1. BaMoSbO₆ (P312, No. 149), T = 600 K: r2SCAN+U cubic anharmonicity of the forces at classical thermal amplitudes as a percentage of the harmonic term 21, percent of heat-carrying phonon scattering due to four-phonon processes 12, percent of lattice heat conduction due to interband phonon tunneling 23
2. MgAu₂(SO₄)₄ (Fdd2, No. 43): r²SCAN index of refraction for a-polarized light 1.928, refractive index for light polarized along the b axis 1.535, index of refraction for c-polarized light 1.882